crystal & space group & theory & remark & excess enthalpy over a mechanical mixture of I4/m Li$_4$WO$_4$ and I4/m Li$_4$SnO$_4$ [meV per atom] \\
\hline
triclinic WSnLi$_8$O$_8$ & #2 & SCAN & doubtful: it includes the strain energy of another functional's geometry & -73.92 \\